r2SCAN+rVV10 predicts that the aluminum(111)/copper antimony disulfide (001) interface has a shortest nearest-neighbour distance across the interface of 2.36 angstrom and an interfacial dipole shift of -0.458 eV.
r2SCAN+rVV10 gives the Bi12GeO20(100)/bismuth germanate (100) interface, fit 2 a work of separation W_sep of 0.993 J/m², a shortest nearest-neighbour distance across the interface of 1.82 angstrom and an interfacial dipole shift of -0.895 eV.